## Na2MgSiSe4 (I-42m)
PBEsol+D4 results
elastic constant C13: 16.40 GPa
elastic constant C33: 94.88 GPa
elastic constant C44: 11.50 GPa
Hill-averaged Poisson ratio: 0.307
longitudinal sound velocity v_l (polycrystalline): 3.658 km s⁻¹
speed of sound (shear waves, polycrystal): 1.929 km s⁻¹

## SnSi4O9 (C2, No. 5)
r2SCAN results
low-frequency dielectric constant: 14.5

## Ca3Mg2Cu2As4 (P-3m1, No. 164), on the lattice of Sr3Mg2Cu2As4
HSE06 results
remark: without LO-TO splitting
maximum zone-center phonon frequency (no LO-TO splitting): 273 cm-1

## NaAlPH (P63mc, No. 186), at 2.5 GPa
LDA results
computed E_g^dir: 2.866 eV